First-principles data

Task: estimate the HSE06 ΔSCF on r2SCAN+rVV10 geometries result for a surface O atom (bonded to H and 2 Hf, and to Hf of the adsorbate; level with the adsorbate-free surface's top heavy atom) beside intact adsorbed Hf(NMe2)4 on hydroxylated monoclinic HfO2(001) surface (7.6 bridging OH/nm²) (coverage 0.95 per nm²) (remark: its lab check passed, but had no case like this; at best metastable, as a reacted form is lower).
Answer: O 1s binding energy (referenced to the vacuum level of the adsorbate-free surface, calibrated to one measured line) 536.87 eV and XPS chemical shift of O 1s from the substrate component 1.56 eV

Q: What does r2SCAN ΔSCF on r2SCAN+rVV10 geometries give for a surface O atom (bonded to H and Si, and to Ru of the adsorbate; level with the adsorbate-free surface's top heavy atom) beside the adsorbed product of the step O-Ru(C5H5)* + HCOOH → O-Ru(O2CH)* + CpH (earlier: RuCp2 binds at O-H and loses Cp as CpH) on α-cristobalite SiO2(101) slab with single (Q3) silanols at a coverage of 4.9 nm⁻² (coverage 0.61 per nm²) (remark: its lab check passed, but had no case like this; the product may have lower forms)?
A: The O 1s binding energy (referenced to the vacuum level of the adsorbate-free surface, calibrated to one measured line) is 539.97 eV, the XPS chemical shift of O 1s from the substrate component is 1.99 eV, the O 1s BE shift from the substrate line (initial-state part only) is 1.80 eV and the O 1s final-state shift vs. the substrate line is 0.19 eV.